DFT results

[r2SCAN+rVV10] Na2MgGeBr6 in R3: mean Bader charge (Na) = 0.87 e, mean Bader charge (Mg) = 1.71 e, mean Bader charge (Ge) = 1.04 e, mean Bader charge (Br) = -0.75 e
[r2SCAN] YNbRh2Sb2 in Pmn2_1: mean Bader charge (Y) = 1.67 e, mean Bader charge (Nb) = 1.37 e, mean Bader charge (Rh) = -1.17 e, mean Bader charge (Sb) = -0.35 e
[r2SCAN+U] MgMnVO4 in C222_1: mean Bader charge (Mg) = 1.76 e, mean Bader charge (Mn) = 1.53 e, mean Bader charge (V) = 2.20 e, mean Bader charge (O) = -1.37 e
[r2SCAN] CeMn2Al10 in Cmcm: mean Bader charge (Ce) = 1.24 e, mean Bader charge (Mn) = -1.79 e, mean Bader charge (Al) = 0.23 e
[r2SCAN] Ti2CoNiRh2Al2 in P-4m2: mean Bader charge (Ti) = 1.47 e, mean Bader charge (Co) = -0.92 e, mean Bader charge (Ni) = -1.00 e, mean Bader charge (Rh) = -2.22 e, mean Bader charge (Al) = 1.72 e
[r2SCAN] BaMgPt in Pnma: mean Bader charge (Ba) = 1.15 e, mean Bader charge (Mg) = 1.31 e, mean Bader charge (Pt) = -2.46 e
[r2SCAN] La2Pt6Ge in C2/m: mean Bader charge (La) = 1.66 e, mean Bader charge (Pt) = -0.64 e, mean Bader charge (Ge) = 0.54 e
[r2SCAN] ZnGeTeO6 in P-31c: mean Bader charge (Zn) = 1.47 e, mean Bader charge (Ge) = 2.54 e, mean Bader charge (Te) = 3.44 e, mean Bader charge (O) = -1.24 e
[r2SCAN] ErZnSn2 in P4/nmm: mean Bader charge (Er) = 1.46 e, mean Bader charge (Zn) = -0.19 e, mean Bader charge (Sn) = -0.63 e
[r2SCAN] Li2IrPdN in P4/mmm: mean Bader charge (Li) = 0.87 e, mean Bader charge (Ir) = 0.13 e, mean Bader charge (Pd) = -0.51 e, mean Bader charge (N) = -1.36 e
[r2SCAN+rVV10] RbAuSe2 in P4/mbm: mean Bader charge (Rb) = 0.80 e, mean Bader charge (Au) = 0.11 e, mean Bader charge (Se) = -0.45 e
[r2SCAN] SrFe4Si6 in I-42m: mean Bader charge (Sr) = 1.25 e, mean Bader charge (Fe) = -0.40 e, mean Bader charge (Si) = 0.06 e
[r2SCAN] Pt7CuGe2 in I4/mmm: mean Bader charge (Pt) = -0.32 e, mean Bader charge (Cu) = 0.52 e, mean Bader charge (Ge) = 0.86 e
[r2SCAN] CrCo2Ni5 in Pbam: mean Bader charge (Cr) = 0.81 e, mean Bader charge (Co) = 0.07 e, mean Bader charge (Ni) = -0.19 e
[r2SCAN+rVV10] Sr2InGaTe5 in Cmc2_1: mean Bader charge (Sr) = 1.49 e, mean Bader charge (In) = 0.90 e, mean Bader charge (Ga) = 0.68 e, mean Bader charge (Te) = -0.91 e
[r2SCAN+U+rVV10] Fr2MoOCl5 in I4mm: mean Bader charge (Fr) = 0.90 e, mean Bader charge (Mo) = 2.29 e, mean Bader charge (O) = -0.81 e, mean Bader charge (Cl) = -0.66 e